Q: What does r2SCAN+rVV10 give for H2S on an otherwise clean Ni(100) surface (undissociated, 1.04 molecules/nm²) (remark: at best metastable, as a reacted form is lower in r2SCAN+rVV10)?
A: The net Bader charge on the adsorbate is -0.02 e, the work function change on adsorption is -0.81 eV and the magnitude of the adsorbate's Hirshfeld spin moment is 0.02 μB.

Q: What does LDA give for antipolar orthorhombic (Pbca) Hf0.5Zr0.5O2 with La on 3.12% of the cation sites, Ga on 3.12% of the cation sites and compensating vacancies on 1.56% of the O sites (stress-free, one quasi-random Hf15Zr15LaGaO63 cell) (remark: not checked against measurements)?
A: The energy relative to the polar Pca21 phase is -18.0 meV per formula unit.

Task: estimate the r2SCAN on PBEsol geometries result for Si randomly substituted for Ru in RuSi (ruthenium monosilicide) [Pm-3m] (24% of Ru sites, equivalent to 11.8 per 100 total lattice sites) (remark: the lattice partly rebuilt itself on relaxing; a cell changed shape, which a film might not allow; not fully relaxed).
Answer: density of states at the Fermi level 0.26 states/(eV atom)

Task: estimate the PBEsol ΔSCF on r2SCAN+rVV10 geometries result for an F atom (in F5Mo; bonded to Mo, and to Co of the surface; F-Mo 2.04 Å, F-surface Co 2.02 Å; one of 2 alike) of reacted MoF6 (split into F5Mo (on Co) and F (on Co)) on pristine cobalt (0001) substrate (adsorption density 1.19 nm⁻²) (remark: not checked against measurements; other products may be lower).
Answer: core-level F 1s binding-energy shift (relative to F bonded to Mo in gaseous MoF6, after adding the adsorbate-free surface's work function) -4.28 eV

Q: What does r2SCAN give for an O atom (bonded to 2 In and 2 Zn; 3.37 Å from the defect) at an O vacancy holding one H (charge +1; as H on metal; the missing O was bonded to 2 In, 1 Ga and 1 Zn; nearest metals Ga at 1.9 Å, Zn at 2.5 Å, In at 2.7 Å, In at 3.1 Å and In at 3.6 Å) in In-Ga-Zn oxide (amorphous, 3:2:1 metal atomic ratio) (remark: such values missed their lab check; a learned potential made the glass)?
A: The quadrupole coupling C_Q of ¹⁷O is 1.95 MHz and the field-gradient asymmetry η is 0.36.

Task: estimate the r2SCAN+rVV10 result for polar Pca2₁ Hf0.5Zr0.5O2 with cation-site fractions of 12.5% Ga and 12.5% Ta (at zero stress, one Hf12Zr12Ga4Ta4O64 SQS realization, spatially uniform switching, roles of polar and spacer layers exchanged) (remark: not checked against measurements).
Answer: energy of the reversed state relative to the start, with the dopants left in place 12.1 meV per formula unit and spontaneous polarization (half the charge switched along c) 42.1 μC/cm²

Q: What does r2SCAN with semicore states give for a Ga atom (bonded to 4 O at 1.82 to 1.94 Å) in In-Ga-Zn oxide (amorphous, 1:2:1 metal atomic ratio) (defect-free quenched configuration #4) (remark: such values missed their lab check; a learned potential made the glass)?
A: The quadrupole coupling C_Q of ⁷¹Ga is 18.9 MHz.

Q: What does PBEsol + Landauer transport give for the bcc Mo(110) / Ca-terminated CrB-type CaSi(010) junction (written bottom/top, 15:6 surface unit cells matched, mismatch strain up to 0.5%, each crystal twisted by 19° from the previous one (close-packed rows)) (remark: the same calculation in r2SCAN missed its lab check on sharp joins of pure metals; an idealized interface; may not be converged; sensitive to the cell, as the crystal has few channels; a lower structure may exist)?
A: The specific resistance is 7.42 fΩ m², the mean electron reflection probability (incident from the lower Mo) is 91.9 %, the mean electron reflection probability (incident from the upper CaSi) is 50.8 % and the Landauer conductance per area is 0.09610 ×10¹⁵ S/m².

Q: What does PBE0-D3(BJ)//ωB97X-D3(BJ) give for the reactant complex of the gas-phase ligand exchange Si(CH3)3(N(CH3)2) + AlCl3 → SiCl(CH3)3 + Al(N(CH3)2)Cl2 (2S+1 = 1) (remark: not checked against measurements)?
A: The enthalpy at 298 K relative to the separated reactants is -169.3 kJ/mol.

Q: What does B2GP-PLYP-D3(BJ)//ωB97X-D3(BJ) give for the gas-phase ion-pair formation e⁻ + ZrCl2(OiPr) → ZrCl2⁻ + OiPr⁺ (rearranged) + e⁻ (remark: not checked against measurements)?
A: The thermochemical threshold energy at 0 K is 9.60 eV.

Q: What does RPBE//rev-vdW-DF2 give for the surface reaction HCOOH(ads) + O(ads) → HCOO(ads) + OH(ads) on Mo(321)?
A: The activation barrier from the separately adsorbed reactants is 0.40 eV.

Task: estimate the r2SCAN result for a Zn atom (bonded to 4 O at 1.89 to 2.06 Å) in amorphous In-Ga-Zn oxide (In:Ga:Zn = 4:1:1) (defect-free, quenched sample 1) (remark: such values missed their lab check; a learned potential made the glass; the sign means little, as η is near 1).
Answer: quadrupole coupling C_Q of ⁶⁷Zn -20.4 MHz and field-gradient asymmetry η 0.99

Q: What does RPBE//r2SCAN+rVV10 give for the reaction SiH2Cl* → SiHCl* + H* (decomposition of an adsorbed fragment; the group's H moves to a surface Si atom that is bonded to its site, and its Si atom bonds to a surface Si atom that is bonded to its site) at neighbouring atoms of two dimers in one row (Si-SiH2Cl and Si-Cl) on otherwise clean Si(001)-2×1 (2.36 nm² cell) (remark: not checked against measurements; a bare dimer is flat rather than buckled in some state)?
A: The reaction energy is 0.06 eV.

Task: estimate the r2SCAN ΔSCF on HSE06 geometries result for a Si atom (bonded to 4 Si at 2.35 to 2.37 Å; 3.3 Å from the defect's centre; 4.6 Å into the Si from the interface) at interstitial H (charge +1; 1.4 Å into the Si from the interface) in a stack of SiO2 film on the Si(110) substrate (remark: atoms' shifts narrowly missed their lab check; one small model of the interface; the frozen core made Si's shifts 12% too large in test molecules).
Answer: core-level Si 2p binding-energy shift (relative to the mean line inside the Si without the defect) 0.56 eV

Q: What does rev-vdW-DF2 give for rutile vanadium(IV) oxide (remark: has imaginary modes; open d shells are described poorly without a U)?
A: The shortest O-O distance is 2.588 Å, the shortest O-V distance is 1.917 Å and the shortest V-V distance is 2.829 Å.

Q: What does ωB97M-V//PBE0-D3(BJ) in PySCF give for the gas-phase reaction GaCl2(NEt2) → GaCl2(NHEt) + C2H4 (remark: not checked against measurements)?
A: The activation enthalpy at 298 K (one step) is 305.7 kJ/mol.